* Sn2Mo2S7Te in Cm, No. 8, Se at the S position (SeS) (site 4 of 5), 1/28 substitution: r²SCAN unit-cell edge length a 12.84 Å, lattice constant b 7.018 Å, length of lattice vector c 7.576 Å, doped-site bond distance d_avg, averaged over the 2 nearest neighbours 2.486 Å, ΔV/V (per-atom volumes) 0.465 %
* Ba3Cu2O5, slab model of the (010) surface, ≈8-Å-thick layer with the outermost Ba substituted by Sr, indices in the ordered crystal's lattice basis: HSEsol calculated band gap 1.11 eV
* MnRh2Sb in I4/mmm, No. 139: r2SCAN+rVV10 density of states within about 0.2 eV of the Fermi energy 0.332 states/eV per atom, mean magnitude of the group velocity on the Fermi surface 6.614 10⁵ m/s, spin polarization near EF 8.99 %, maximum local spin moment 4.053 μ_B
* Pd5O8 in F-43m: r²SCAN orientationally averaged effective hole mass (harmonic average) 2.868 m_e, G_Hill 29.82 GPa, isotropic Young's modulus in the Voigt–Reuss–Hill (VRH) scheme 83.16 GPa, C11 154.1 GPa, C12 119.9 GPa, C44 43.25 GPa
* CoCu6Al (11-20) in R-3m, No. 166, 4.0 Å thick film: EAM (force field) E_surf 1.54 J m-2
* AlBAs2 in P-4m2, (100) surface, 16.4 Å film: LDA valence band maximum below the vacuum level 4.76 eV
* Ti2TaGe6 in C222, (001) surface, 20.2 Å film: PBEsol work function Φ 4.13 eV
* TaFePt14 in P4/mmm, neutral Fe-on-Pt antisite (site 3 of 5), 32-atom cell, from the pure elements: r2SCAN+rVV10 (remark: doubtful: it includes the strain energy of another functional's geometry) energy of formation -0.40 eV
* Pd6AgAl2 in Fmmm, No. 69: HSE06 density of states within about 0.4 eV of the Fermi energy 0.263 states/eV per atom
* CdHg2Se2Te in Cm: r2SCAN+D3(BJ) calculated energy gap between occupied and unoccupied states 0.059 eV
* YRhPt in Imma, neutral Y vacancy, 36-atom cell: r²SCAN average outward breathing displacement of the defect's nearest neighbours -0.077 Å, largest displacement of a host atom 0.598 Å
* InGaAl2N4 in Pm, neutral N vacancy (site 1 of 8), 32-atom cell, from the pure elements: PBEsol energy of formation 4.37 eV
* Cu3AgHg2Si2Se4Te4 in C2, No. 5: MACE-MPA-0+D3(BJ) (machine-learned potential) E_form -0.12 eV/atom
* HfZrCTe in P-3m1, No. 164, neutral Te antisite on the Hf site (TeHf), 32-atom cell, chemical potentials of the pure elements: OFR2 (remark: doubtful: it includes the strain energy of another functional's geometry) energy of formation 5.55 eV
* Cu3Sn (111) in Pm-3m, No. 221, 8.8 Å thick film: r2SCAN+SOC E_surf 0.83 J m-2
* NiSnF6 in R-3, No. 148: HSE06 calculated maximum bandgap in the neighbourhood of the Fermi energy 5.362 eV, calculated energy gap between occupied and unoccupied states 5.362 eV, maximum local spin moment 1.818 μ_B